{"compound": "interstitial oxygen close to the interface of o-HfO2(100) with amorphous SiO2", "system": "0.5 Å into the amorphous SiO2 from interface 1, bonded to 1 Hf + 1 O at charge +1, bonded to 1 Hf + 1 Si at charge -2", "method": "HISS", "remark": "one site in one model; a metastable level in HSE06; the same calculation in HSE06 missed its lab check", "ε(+1/0) above the valence band of orthorhombic-phase HfO2 [eV]": 2.68, "ε(0/-1) above the valence band of orthorhombic-phase HfO2 [eV]": 3.05, "ε(-1/-2) above the valence band of orthorhombic-phase HfO2 [eV]": 2.17}